Simulation summary

With r2SCAN+rVV10 on r2SCAN geometries, we obtain for cleavage fracture along a (111) sheet of H_i defects in copper (Cu) (space group Fm-3m) (H coverage of the plane 18.09 atoms nm⁻² or 1 per primitive 1×1 cell, no net cell charge, cleavage through a 2.06 Å interlayer gap) (remark: not checked against measurements) a W_sep(with H) − W_sep(pure) per H atom for rigid cleavage of -0.36 eV, a maximum traction under rigid separation (estimated at the r2SCAN peak-traction opening) of 17.6 GPa and a relative shift of the maximum traction from the pure-crystal value, estimated at the opening of maximum traction in r2SCAN of -26.7 %.

Calculations on cleavage fracture along a (110) sheet of H_i defects in indium phosphide (InP) (space group F-43m) (hydrogen sheet of 4.05 atoms per nm², i.e. 1 per primitive 1×1 cell, uncharged cell, split between atomic planes separated by 2.09 Å, each half ending in indium and phosphorus) with r2SCAN+rVV10 on r2SCAN geometries (remark: not checked against measurements) yield a W_sep(with H) − W_sep(pure) per H atom for rigid cleavage of -1.01 eV, a maximum traction under rigid separation (estimated at the r2SCAN peak-traction opening) of 12.2 GPa and a relative shift of the maximum traction from the pure-crystal value, estimated at the opening of maximum traction in r2SCAN of -19.1 %.

Calculations on cleavage fracture along a (111) sheet of H_i defects in aluminum (Al) (space group Fm-3m) (4.84 H atoms/nm² (1 per 3 primitive surface cells), charge-neutral supercell, cleaved between atomic layers 2.30 Å apart) with RPBE on rescaled r2SCAN geometries (remark: not checked against measurements) yield a W_sep(with H) − W_sep(pure) per H atom for rigid cleavage of -0.46 eV, a maximum traction under rigid separation (estimated at the r2SCAN peak-traction opening) of 8.69 GPa and a relative shift of the maximum traction from the pure-crystal value, estimated at the opening of maximum traction in r2SCAN of -20.4 %.

Calculations on cleavage fracture along a (0001) sheet of H_i defects in ruthenium (Ru) (space group P63/mmc) (H coverage of the plane 15.79 atoms nm⁻² or 1 per primitive 1×1 cell, no net cell charge, cleavage through a 2.13 Å interlayer gap) with DFT-r2SCAN (remark: not checked against measurements) yield a W_sep(with H) − W_sep(pure) per H atom for rigid cleavage of -0.88 eV, an ideal cleavage strength (rigid separation) of 29.7 GPa and a relative change in peak traction with respect to the pure crystal of -23.3 %.

Calculations on cleavage fracture along a (10-10) sheet of H_i defects in silicon nitride (Si3N4) (space group P63/m) (β-Si3N4 type, H coverage of the cleavage plane 4.53 atoms/nm² (1 per primitive 1×1 cell), neutral supercell, cleavage between atomic layers 1.24 Å apart, Si termination on both faces) with r2SCAN+rVV10 on r2SCAN geometries (remark: not checked against measurements) yield a W_sep(with H) − W_sep(pure) per H atom for rigid cleavage of -2.03 eV, a maximum traction under rigid separation (estimated at the r2SCAN peak-traction opening) of 51.8 GPa and a relative shift of the maximum traction from the pure-crystal value, estimated at the opening of maximum traction in r2SCAN of -9.9 %.

With DFT-PBEsol, we obtain for cleavage fracture along a (0001) sheet of H_i defects in cobalt (Co) (space group P63/mmc) (6.37 H atoms/nm² (1 per 3 primitive surface cells), charge-neutral supercell, cleaved between atomic layers 1.98 Å apart) (remark: not checked against measurements) a W_sep(with H) − W_sep(pure) per H atom for rigid cleavage of -0.63 eV, an ideal cleavage strength (rigid separation) of 33.8 GPa and a relative change in peak traction with respect to the pure crystal of -7.2 %.